DFT results

compound	method	result
orthorhombic TiSi(210)/orthorhombic AlGaN₂(110) [wurtzite (10-10)] junction, coincidence cell 2	r2SCAN+rVV10	shortest distance across the interface 1.83 Å; interface dipole barrier 0.275 eV
cubic NaBr(110)/cuprite Cu₂O(110) junction	r2SCAN+rVV10	shortest distance across the interface 2.25 Å; interface dipole barrier -1.06 eV
orthorhombic TaNi₃(100)/orthorhombic GeSe(100) junction	r2SCAN+rVV10	shortest distance across the interface 2.38 Å; interface dipole barrier 0.876 eV
CuAl2-type FeSn₂(110)/rhombohedral MgPdF₆(011̄2) junction	r2SCAN+rVV10	shortest distance across the interface 1.95 Å; interface dipole barrier -4.01 eV
cubic TaC(100)/cubic In₂O₃(100) junction	r2SCAN+rVV10	shortest distance across the interface 1.91 Å; interface dipole barrier -2.00 eV
I4/mmm SnF4(001) on F-43m GaAs(100)	r2SCAN+rVV10	shortest distance across the interface 1.91 Å; interface dipole barrier 1.72 eV
cubic RhSi(100)/cubic In₂O₃(100) junction	r2SCAN+rVV10	shortest distance across the interface 1.62 Å
Pm-3m MgAg(100) on Fm-3m CaS(100)	r2SCAN+rVV10	shortest distance across the interface 2.64 Å; interface dipole barrier 1.24 eV